## Ge4Si3 (R3m), (0001) plane strained biaxially by -1.2%
BLYP results
calculated band gap: 0.48 eV

## NiCo2Si6 (I4/mmm), uniaxial strain ∥ [100]: +2%, transverse dimensions constant
DFT (LDA) results
density of states within about 0.2 eV of the Fermi level: 0.241 states/eV per atom
energy relative to the unstrained cell: 4.942 meV/atom
uniaxial stress, positive in tension: 6.135 GPa

## Zn2SrN2 (P-3m1)
DFT-PBEsol results
lowest optical phonon at the zone centre (negative if imaginary): 128.8 cm⁻¹

## GeSSe (P3m1), +2% uniaxial strain along [11-20]
optB86b-vdW results
density of states within about 0.2 eV of the Fermi level: 0.214 states/eV per atom

## PtZrSe4 (P2/m)
PBE+D3(BJ) results
shortest distance from Se to its first shell of neighbours: 2.551 Å
longest distance from Se to its first shell of neighbours: 2.686 Å

## Pb2Mn2Ca (I4/mmm), FM
DFT-PBE results
magnetic moment: 1.47 μB per atom

## Sc2AlN3 (P4/mmm)
AM05 results
remark: doubtful: it includes the strain energy of another functional's geometry
formation energy: -1.87 eV per atom

## SnBaPCl (R3m)
PET-OMat-S (machine-learned potential) results
bulk modulus: 11 GPa